Simulation summary

zinc-blende gallium phosphide (space group F4̄3m, No. 216), oxygen–silicon complex (O(P)–Si(Ga)), charge +1, spin 1/2, about Cs symmetry, nucleus: Ga with 3 P at 2.33 to 2.36 Å, with the most spin, mean of 2 alike; r²SCAN on HSE06 geometries (remark: this charge is never the stable one; the isotropic part lacks core polarization; in a test radical the isotropic part was over 25% off the all-electron value); isotropic ⁶⁹Ga hyperfine coupling a: 605 MHz; axial ⁶⁹Ga hyperfine coupling b (A∥ = a + 2b): 53.7 MHz
α-cristobalite SiO2(101) with 4.9 single silanols per nm², band of the torsion of OH bonded to B (mixed with the bend of OH bonded to Hf and Si; one mode per cell) at the reacting site after the step B-O-H* + Hf(NMe2)4 → B-O-Hf(NMe2)3* + HNMe2 (earlier: BCl3 binds at O-H and loses Cl as HCl, then H2O replaces the grafted group's Cl with OH, releasing HCl (twice)), 1.6 nm² cell; r²SCAN+rVV10 (remark: the product may have lower forms; less sure, as it couples to atoms that were held); share of the named motion in the band: 51 %